Calculated properties

## GaTlK2F6 (space group R-3), F-site Br, 1 in 18
r²SCAN results
mean separation between the doped site and its nearest neighbour (NN): 2.772 Å
relative variation of the volume per atom: 3.776 %

## tavorite-type FeSO4F (space group C2/c), O-site N (site 1 of 2), 1 in 16
r²SCAN results
remark: not the ground state
mean separation between the doped site and its nearest neighbour (NN): 1.567 Å
relative variation of the volume per atom: 2.346 %

## BiPO4 (space group Cmcm), Se substituting for O (site 2 of 2), 6.25% Se
HSE results
mean separation between the doped site and its nearest neighbour (NN): 2.192 Å
relative variation of the volume per atom: 12.68 %

## ZnMoO4 (space group P2/c), Ge substituting for O (2-fold site), 6.25% Ge
HSE results
mean separation between the doped site and its nearest neighbour (NN): 1.838 Å
relative variation of the volume per atom: 12.70 %

## cesium tetraiodomercurate (space group P21), I-site Te (site 3 of 4), 1 in 16
r²SCAN results
mean separation between the doped site and its nearest neighbour (NN): 2.703 Å
relative variation of the volume per atom: -2.576 %

## PtS4F (space group P-1), Br substituting for F, 1 in 4
rVV10 results
mean separation between the doped site and its nearest neighbour (NN): 2.310 Å
relative variation of the volume per atom: 5.210 %

## AlB6N4P3 (space group R3m), B-site Ge (site 2 of 6), 16.7% Ge
r²SCAN results
mean separation between the doped site and its nearest neighbour (NN): 2.007 Å
relative variation of the volume per atom: 11.82 %

## CuFr2F6 (space group Fm-3m), F-site O, 1 in 24
r²SCAN results
mean separation between the doped site and its nearest neighbour (NN): 1.763 Å
relative variation of the volume per atom: 0.162 %

## Fe2K6O5 (space group Cm), O-site Cl (site 2 of 3), 1 in 10
HSE results
mean separation between the doped site and its nearest neighbour (NN): 2.936 Å
relative variation of the volume per atom: 6.217 %

## CrSrF4 (space group I4/mcm), F-site S, 1 in 16
HSE results
mean separation between the doped site and its nearest neighbour (NN): 2.328 Å
relative variation of the volume per atom: 2.532 %

## Li2CsH3O3 (space group P21/m), O-site P (site 2 of 3), 8.33% P
HSE results
mean separation between the doped site and its nearest neighbour (NN): 1.421 Å
relative variation of the volume per atom: 17.25 %

## UBa2Na2O2S4 (space group P-1), O-site P, 1 in 6
GGA-PBEsol results
mean separation between the doped site and its nearest neighbour (NN): 2.151 Å
relative variation of the volume per atom: 4.893 %

## LaSi2TaO8 (space group I-4), N substituting for O (site 2 of 2), 1 in 32
HSE results
mean separation between the doped site and its nearest neighbour (NN): 1.756 Å

## Rb2PbZnF6 (space group Fm-3m), Br substituting for F, 1 in 24
r²SCAN results
mean separation between the doped site and its nearest neighbour (NN): 2.356 Å
relative variation of the volume per atom: 4.260 %

## 3R beta-CuCNS (space group R3m), Se substituting for Cu, 1 in 16
r²SCAN results
mean separation between the doped site and its nearest neighbour (NN): 1.754 Å
relative variation of the volume per atom: 1.161 %

## BiSrSe2F, Bi-site Si in a sheet, 1 in 4
r²SCAN results
mean separation between the doped site and its nearest neighbour (NN): 2.260 Å

## CuK6Si2O8 (space group P-1), O-site P (site 4 of 4), 1 in 16
HSE results
mean separation between the doped site and its nearest neighbour (NN): 2.244 Å
relative variation of the volume per atom: 6.135 %

## RbICl6 (space group C2/m), Br substituting for Cl (site 1 of 2), 1 in 24
GGA-PBEsol results
mean separation between the doped site and its nearest neighbour (NN): 2.618 Å

## HfS3 (space group P21/m), Ru substituting for S (site 2 of 3), 16.7% Ru
r2SCAN+rVV10 results
remark: doubtful: the cells may differ in a second way, such as a distortion that only some of them made, so their differences needn't come from the stated change
mean separation between the doped site and its nearest neighbour (NN): 2.267 Å

## delafossite ScCuO2 (space group R-3m), As substituting for O, 7.14% As
GGA-PBEsol results
mean separation between the doped site and its nearest neighbour (NN): 2.199 Å
relative variation of the volume per atom: 2.175 %

## AgHS (space group Ama2), S-site Cl, 1 in 8
r²SCAN results
mean separation between the doped site and its nearest neighbour (NN): 1.412 Å
relative variation of the volume per atom: 10.24 %

## BiCa2SbO6 (space group R-3), O-site S, 16.7% S
GGA-PBEsol results
mean separation between the doped site and its nearest neighbour (NN): 2.597 Å
relative variation of the volume per atom: 8.296 %

## MnLiCs2O4 (space group Cmc21), O-site F (site 2 of 3), 1 in 16
HSE results
remark: doubtful: a label or description may not fit the structure that was computed
mean separation between the doped site and its nearest neighbour (NN): 1.948 Å

## K2BF6 (space group Cm), F-site O (site 4 of 4), 16.7% O
r²SCAN results
mean separation between the doped site and its nearest neighbour (NN): 1.495 Å
relative variation of the volume per atom: 2.373 %